First-principles data

At the r²SCAN level, tetragonal AgIn3As2Te2 (#115) shows an electron-phonon coupling λ with 0.1 holes per atom in r2SCAN of 0.18, a logarithmic mean energy of the phonons that couple with 0.1 holes per atom in r2SCAN of 6.9 meV, a superconducting temperature by anisotropic theory with 0.1 holes per atom in r2SCAN of 0.0 K and a superconducting temperature with 0.1 holes per atom in r2SCAN of 0.0 K.